Computed values

formula & symmetry & case & functional & remark & result \\
\hline
GeSi3 & P-4m2 & Mn on Si's site, an ordered alloy, on the 2g site with 2 Si + 2 Ge neighbours at a mean 2.38 Å, with the pure elements as reservoirs & HSE06 hybrid DFT & a hybrid suits this metal reservoir poorly; not checked against measurements & formation energy for EF in the middle of the band gap 1.69 eV; thermodynamically stable charge state at EF = E_VBM + Eg/2 -1 e; E_f(q = +1, EF = E_VBM) 1.56 eV; E_f(q = 0, EF = E_VBM) 1.69 eV; E_f(q = -1, EF = E_VBM) 2.15 eV \\
Cu2O & Pn-3m & K on Cu's site, with the pure elements as reservoirs & HSE06 hybrid DFT & not checked against measurements & formation energy for EF in the middle of the band gap -0.31 eV; thermodynamically stable charge state at EF = E_VBM + Eg/2 0.00 e; E_f(q = 0, EF = E_VBM) -0.31 eV \\
anatase (titanium(IV) oxide) & - & Al interstitial, with the pure elements as reservoirs & rev-vdW-DF2 with HSE06 band edges & a lower state may be missing; not checked against measurements & formation energy for EF in the middle of the band gap -6.43 eV; thermodynamically stable charge state at EF = E_VBM + Eg/2 3 e \\
rhombohedral lithium metaniobate & #161 & Nb-site Ta, with the pure elements as reservoirs & r2SCAN with HSE06 band edges & not checked against measurements & formation energy for EF in the middle of the band gap -0.75 eV; thermodynamically stable charge state at EF = E_VBM + Eg/2 0.00 e \\
h-boron nitride & - & B-site As, with the pure elements as reservoirs & r2SCAN+rVV10 with HSE06 band edges & not converged with the cell's size; not checked against measurements & formation energy for EF in the middle of the band gap 5.15 eV; thermodynamically stable charge state at EF = E_VBM + Eg/2 0.00 e \\
rutile MgF2 & P42/mnm & Li on Mg's site, with the pure elements as reservoirs & HSE06 hybrid DFT & not checked against measurements & formation energy for EF in the middle of the band gap 3.01 eV; thermodynamically stable charge state at EF = E_VBM + Eg/2 -1 e; E_f(q = 0, EF = E_VBM) 6.83 eV; E_f(q = -1, EF = E_VBM) 7.74 eV \\
β-Ga2O3 & C2/m & interstitial Ta, with the pure elements as reservoirs & HSE06 hybrid DFT & a lower state may be missing; an unsure finite-size correction; a hybrid suits this metal reservoir poorly; not checked against measurements & formation energy for EF in the middle of the band gap -1.65 eV; thermodynamically stable charge state at EF = E_VBM + Eg/2 5 e; E_f(q = +5, EF = E_VBM) -12.21 eV \\
zinc blende indium monophosphide & - & In-site Zr, with the pure elements as reservoirs & HSE06 hybrid DFT & a hybrid suits this metal reservoir poorly; not checked against measurements & formation energy for EF in the middle of the band gap -0.65 eV; thermodynamically stable charge state at EF = E_VBM + Eg/2 1 e; E_f(q = +1, EF = E_VBM) -1.35 eV; E_f(q = 0, EF = E_VBM) 0.01 eV \\
cubic Y2O3 & Ia-3 & vanadium (V, which isn't a vacancy) on Y's site, on the 24d site with 6 O neighbours at a mean 2.28 Å, in the growth that favours it most, with chemical potentials relative to the elements of -0.05 eV for V and -2.87 eV for Y & r2SCAN with HSE06 band edges & not checked against measurements & formation energy for EF in the middle of the band gap 1.00 eV \\
ferroelectric orthorhombic zirconium(IV) oxide & - & Zr-site Ta, with the pure elements as reservoirs & rev-vdW-DF2 with HSE06 band edges & not checked against measurements & formation energy for EF in the middle of the band gap 1.44 eV; thermodynamically stable charge state at EF = E_VBM + Eg/2 1 e \\
zinc blende indium monoarsenide & #216 & Ti interstitial, with the pure elements as reservoirs & rev-vdW-DF2 with HSE06 band edges & a lower state may be missing; not checked against measurements & formation energy for EF in the middle of the band gap 0.41 eV; thermodynamically stable charge state at EF = E_VBM + Eg/2 3 e \\
α-diarsenic tritelluride & - & As-site Na, on the 4i site with 3 Te neighbours at a mean 2.66 Å, with the pure elements as reservoirs & HSE06 hybrid DFT & a lower state may be missing; not checked against measurements & formation energy for EF in the middle of the band gap -1.10 eV; thermodynamically stable charge state at EF = E_VBM + Eg/2 -2 e; E_f(q = 0, EF = E_VBM) -0.76 eV; E_f(q = -2, EF = E_VBM) -0.35 eV \\
InAl₇N₈ & #8 & In-site P, an ordered alloy, with the pure elements as reservoirs & HSE06 hybrid DFT & not checked against measurements & formation energy for EF in the middle of the band gap -1.48 eV; thermodynamically stable charge state at EF = E_VBM + Eg/2 2 e; E_f(q = +2, EF = E_VBM) -6.03 eV; E_f(q = 0, EF = E_VBM) 1.86 eV \\
calcium difluoride & #225 & Ca-site P, with the pure elements as reservoirs & rev-vdW-DF2 with HSE06 band edges & not checked against measurements & formation energy for EF in the middle of the band gap 8.53 eV; thermodynamically stable charge state at EF = E_VBM + Eg/2 1 e \\
wurtzite CdS & P63mc & F on S's site, with the pure elements as reservoirs & rev-vdW-DF2 with HSE06 band edges & not checked against measurements & formation energy for EF in the middle of the band gap -1.70 eV; thermodynamically stable charge state at EF = E_VBM + Eg/2 1 e \\
dysprosium sesquioxide & #206 & Dy-site W, on the 8a site with 6 O neighbours at a mean 2.28 Å, with the pure elements as reservoirs & r2SCAN with HSE06 band edges & the guest's 4f shell is frozen; not checked against measurements & formation energy for EF in the middle of the band gap 4.11 eV; thermodynamically stable charge state at EF = E_VBM + Eg/2 3 e \\
lead zirconate titanate 50/50 & #160 & Zr-site Sb, with the pure elements as reservoirs & HSE06 hybrid DFT & a hybrid suits this metal reservoir poorly; not checked against measurements & formation energy for EF in the middle of the band gap 6.51 eV; thermodynamically stable charge state at EF = E_VBM + Eg/2 1 e; E_f(q = +1, EF = E_VBM) 4.54 eV \\
cubic aluminium arsenide & - & As-site C, with the pure elements as reservoirs & r2SCAN with HSE06 band edges & not checked against measurements & formation energy for EF in the middle of the band gap 2.01 eV; thermodynamically stable charge state at EF = E_VBM + Eg/2 -1 e \\
B-ditantalum pentoxide & #15 & Ti interstitial, with the pure elements as reservoirs & rev-vdW-DF2 with HSE06 band edges & a lower state may be missing; not checked against measurements & formation energy for EF in the middle of the band gap -5.78 eV; thermodynamically stable charge state at EF = E_VBM + Eg/2 4 e \\
A-type lanthanum sesquioxide & - & C interstitial, with the pure elements as reservoirs & rev-vdW-DF2 with HSE06 band edges & a lower state may be missing; not checked against measurements & formation energy for EF in the middle of the band gap 4.03 eV; thermodynamically stable charge state at EF = E_VBM + Eg/2 4 e \\
alpha-germanium & - & substitutional Gd dopant, with the pure elements as reservoirs & r2SCAN with HSE06 band edges & an unsure finite-size correction; the guest's 4f shell is frozen; not checked against measurements & formation energy for EF in the middle of the band gap 1.29 eV; thermodynamically stable charge state at EF = E_VBM + Eg/2 -1 e \\
wurtzite aluminium nitride & #186 & Al-site Pd, with the pure elements as reservoirs & r2SCAN with HSE06 band edges & not checked against measurements & formation energy for EF in the middle of the band gap 7.34 eV; thermodynamically stable charge state at EF = E_VBM + Eg/2 -1 e \\
HfO2 & P42/nmc & Si on Hf's site, with the pure elements as reservoirs & r2SCAN with HSE06 band edges & not checked against measurements & formation energy for EF in the middle of the band gap 3.42 eV; thermodynamically stable charge state at EF = E_VBM + Eg/2 0.00 e \\
B-diniobium pentoxide & - & Ti interstitial, with the pure elements as reservoirs & rev-vdW-DF2 with HSE06 band edges & a lower state may be missing; not checked against measurements & formation energy for EF in the middle of the band gap -7.37 eV; thermodynamically stable charge state at EF = E_VBM + Eg/2 4 e \\
2H-tungsten(IV) sulfide & #194 & W-site Sc, with the pure elements as reservoirs & r2SCAN+rVV10 with HSE06 band edges & not checked against measurements & formation energy for EF in the middle of the band gap -0.76 eV; thermodynamically stable charge state at EF = E_VBM + Eg/2 -1 e \\
HfZrO4 & Cmmm & Ge on Hf's site, with the pure elements as reservoirs & rev-vdW-DF2 with HSE06 band edges & not checked against measurements & formation energy for EF in the middle of the band gap 6.24 eV; thermodynamically stable charge state at EF = E_VBM + Eg/2 0.00 e \\
cubic Sc2O3 & Ia-3 & B on Sc's site, on the 24d site with 6 O neighbours at a mean 2.12 Å, with the pure elements as reservoirs & rev-vdW-DF2 with HSE06 band edges & not checked against measurements & formation energy for EF in the middle of the band gap 4.96 eV; thermodynamically stable charge state at EF = E_VBM + Eg/2 0.00 e \\
α-trisilicon tetranitride & - & Si-site Gd, on the 6c site with 4 N neighbours at a mean 1.74 Å, with the pure elements as reservoirs & rev-vdW-DF2 with HSE06 band edges & not converged with the cell's size; the guest's 4f shell is frozen; not checked against measurements & formation energy for EF in the middle of the band gap 2.15 eV; thermodynamically stable charge state at EF = E_VBM + Eg/2 -1 e \\
α-TeO2 & P41212 & Mg on Te's site, with the pure elements as reservoirs & rev-vdW-DF2 with HSE06 band edges & not checked against measurements & formation energy for EF in the middle of the band gap -2.98 eV; thermodynamically stable charge state at EF = E_VBM + Eg/2 -2 e \\
CuAu-ordered GaAlAs2 & P-4m2 & interstitial Cr, an ordered alloy, with the pure elements as reservoirs & rev-vdW-DF2 with HSE06 band edges & a lower state may be missing; not checked against measurements & formation energy for EF in the middle of the band gap 2.30 eV; thermodynamically stable charge state at EF = E_VBM + Eg/2 1 e \\
IGZO & #160 & Zn-site Co, with the pure elements as reservoirs & r2SCAN with HSE06 band edges & not checked against measurements & formation energy for EF in the middle of the band gap 0.49 eV; thermodynamically stable charge state at EF = E_VBM + Eg/2 1 e \\
3C-carborundum & #216 & O interstitial, with the pure elements as reservoirs & HSE06 hybrid DFT & a lower state may be missing; not checked against measurements & formation energy for EF in the middle of the band gap 1.30 eV; thermodynamically stable charge state at EF = E_VBM + Eg/2 0.00 e; E_f(q = 0, EF = E_VBM) 1.30 eV \\